DFT-HSE06 run on TaNi (P4/nmm), +0.75% biaxial strain in the (001) plane (remark: without LO-TO splitting) finished: highest phonon wavenumber at q = 0 (without LO–TO splitting) = 230 cm⁻¹